Calculations on MoAsI (Pnma, orthorhombic) with PBE+D3(BJ) yield a distance from molybdenum to the furthest atom in its first coordination sphere of 2.951 Å. With DFT-PBE, we obtain for TaMo2Cu2Al6 (Cm) (-0.8% biaxial strain in the (001) plane) a distance from molybdenum to the furthest atom in its first coordination sphere of 2.923 Å and an out-of-plane strain normal to (001) of 0.789 %. Calculations on WMo$_{5}$ (P2/m, monoclinic) (uniaxially strained by -1.5% along [100]) with DFT-PBEsol yield a distance from molybdenum to the furthest atom in its first coordination sphere of 2.728 Å and an average transverse strain of 0.490 %. Calculations on HfNb$_{2}$MoN$_{4}$ (Cm, monoclinic) (uniaxially strained by -1.5% along [001]) with DFT-PBE yield a distance from molybdenum to the furthest atom in its first coordination sphere of 2.183 Å and an average transverse strain of 0.401 %. With DFT (LDA), we obtain for Nb$_{2}$W$_{2}$Mo (C2/m, monoclinic) ((001)-plane biaxial strain: -1%) a distance from molybdenum to the furthest atom in its first coordination sphere of 2.785 Å and an out-of-plane strain normal to (001) of 1.212 %. With r2SCAN+D3(BJ), we obtain for MoSeS (C2/m, monoclinic) ((100)-plane biaxial strain: +2%) a distance from molybdenum to the furthest atom in its first coordination sphere of 2.544 Å and an out-of-plane strain normal to (100) of -0.813 %. Calculations on TaMoCo$_{3}$Ni$_{3}$ (Pm, monoclinic) ((001)-plane biaxial strain: -0.75%) with DFT-PBE yield a distance from molybdenum to the furthest atom in its first coordination sphere of 2.627 Å and an out-of-plane strain normal to (001) of 0.598 %. With rVV10, we obtain for ZrMo$_{3}$Te$_{8}$ (Pm, monoclinic) (uniaxially strained by -1.2% along [001]) a distance from molybdenum to the furthest atom in its first coordination sphere of 3.106 Å and an average transverse strain of 0.294 %. With DFT-PBEsol, we obtain for WMo$_{2}$Si$_{6}$ (C222, orthorhombic) a distance from molybdenum to the furthest atom in its first coordination sphere of 2.667 Å. With DFT (r2SCAN), we obtain for WMoIrPt (Pmm2, orthorhombic) (uniaxially strained by +1% along [001]) a distance from molybdenum to the furthest atom in its first coordination sphere of 2.826 Å and an average transverse strain of -0.231 %. Calculations on TiMoSi$_{2}$ (P2$_{1}$/m, monoclinic) (uniaxially strained by -3.6% along [001]) with DFT-PBEsol yield a distance from molybdenum to the furthest atom in its first coordination sphere of 2.592 Å and an average transverse strain of 1.106 %. With DFT (r2SCAN), we obtain for ordered W$_{0.5}$Mo$_{0.5}$N (Cc, monoclinic) ((010)-plane biaxial strain: +1%) a distance from molybdenum to the furthest atom in its first coordination sphere of 2.267 Å and an out-of-plane strain normal to (010) of -0.851 %. With DFT (r2SCAN), we obtain for VMoGeSi$_{3}$ (Amm2, orthorhombic) (under 1.5 GPa pressure) a distance from molybdenum to the furthest atom in its first coordination sphere of 2.697 Å and a relative change in volume ΔV/V$_{0}$ of -0.775 %. With DFT (LDA), we obtain for NbW2Mo3 (C2/m) (+0.8% biaxial strain in the (001) plane) a distance from molybdenum to the furthest atom in its first coordination sphere of 2.745 Å and an out-of-plane strain normal to (001) of -0.639 %. With DFT-PBEsol, we obtain for TaW$_{2}$Mo$_{3}$ (Pm, monoclinic) (uniaxially strained by -1.5% along [100]) a distance from molybdenum to the furthest atom in its first coordination sphere of 3.211 Å and an average transverse strain of 0.473 %. With DFT-PBE, we obtain for ordered W$_{0.5}$Mo$_{0.5}$O$_{3}$ (Pmm2, orthorhombic) ((010)-plane biaxial strain: +1.5%) a distance from molybdenum to the furthest atom in its first coordination sphere of 1.939 Å and an out-of-plane strain normal to (010) of -0.526 %. Calculations on VMo$_{3}$C$_{2}$ (Pc, monoclinic) ((001)-plane biaxial strain: -2%) with DFT-PBEsol yield a distance from molybdenum to the furthest atom in its first coordination sphere of 2.107 Å and an out-of-plane strain normal to (001) of 1.747 %. With DFT-PBEsol, we obtain for Mo$_{7}$Ag (C2/m, monoclinic) ((001)-plane biaxial strain: -1%) a distance from molybdenum to the furthest atom in its first coordination sphere of 3.249 Å and an out-of-plane strain normal to (001) of 0.971 %. Calculations on HfMoO$_{5}$ (Pm, monoclinic) (uniaxially strained by -1.5% along [100]) with DFT-PBE yield a distance from molybdenum to the furthest atom in its first coordination sphere of 2.159 Å and an average transverse strain of 0.430 %. With DFT (r2SCAN), we obtain for ordered Si$_{0.25}$Ge$_{1.75}$Mo (Pm, monoclinic) ((001)-plane biaxial strain: +3%) a distance from molybdenum to the furthest atom in its first coordination sphere of 2.847 Å and an out-of-plane strain normal to (001) of -1.381 %. With DFT-PBEsol, we obtain for W2MoO9 (Cmmm) (+1.6% biaxial strain in the (001) plane) a distance from molybdenum to the furthest atom in its first coordination sphere of 1.922 Å and an out-of-plane strain normal to (001) of -0.182 %. With rVV10, we obtain for ordered Mo$_{0.5}$W$_{0.5}$Te$_{2}$ (C2/m, monoclinic) (uniaxially strained by -1.5% along [010]) a distance from molybdenum to the furthest atom in its first coordination sphere of 2.772 Å. With DFT (r2SCAN), we obtain for MoAg (Cmmm, orthorhombic) a distance from molybdenum to the furthest atom in its first coordination sphere of 3.113 Å. With PBE+D3(BJ), we obtain for TaMoS$_{4}$ (Cm, monoclinic) ((100)-plane biaxial strain: -1.5%) a distance from molybdenum to the furthest atom in its first coordination sphere of 2.412 Å and an out-of-plane strain normal to (100) of 0.462 %.